First-principles data

[PBE] AlGa2Sb3 (Cm, No. 8): Sb-site bond length averaged over the 4 nearest neighbours = 2.694 Å
[vdW-DF-cx] MnPtSTe (R3m, No. 160): electronic DOS in a window of about ±0.2 eV centered on the Fermi energy = 0.430 states/eV per atom, ⟨vF⟩ = 4.148 10⁵ m/s, near-EF spin polarization = 55.05 %, largest local spin magnetic moment μ_spin = 3.319 μB
[LDA+U] Co2MgO3 (P3m1, No. 156) (remark: not the ground state): largest local spin magnetic moment μ_spin = 2.676 μB
[r²SCAN] IrCu2Al3 (Cmmm), +2.4% biaxial strain in the (001) plane: electronic DOS in a window of about ±0.2 eV centered on the Fermi energy = 0.254 states/eV per atom, E(ε) − E(0) = 9.158 meV atom⁻¹, average of the two in-plane principal stresses (tension taken as positive) = 4.744 GPa
[PBEsol] La2FeAlO6 (R-3) (remark: doubtful: the run may have ended in a false, metastable or unconverged electronic or spin state): lattice parameter a = 5.365 Å, unit cell dimension c = 12.99 Å, mass density = 7.022 g/cm3, average nearest-neighbour interatomic distance = 2.007 Å, distance from oxygen to the closest atom in its first coordination shell = 1.889 Å, longest O–X distance (X = first-shell neighbor) = 1.916 Å
[r²SCAN] Ti3C2Cr (P63/mmc, No. 194) (remark: doubtful: it includes the strain energy of another functional's geometry): formation energy = -0.60 eV atom⁻¹
[PET-OMAD-S (machine-learned potential)] LiNO3 (R-3c, No. 167): volume = 9.5 Å³/atom
[PBEsol] CsCl-type FeCo: near-EF spin polarization = -59.23 %, Hill-averaged shear modulus GH = 104.8 GPa, VRH Young's modulus = 271.5 GPa, single-crystal elastic constant C11 = 302.3 GPa, single-crystal elastic constant C12 = 180.4 GPa, single-crystal elastic constant C44 = 150.6 GPa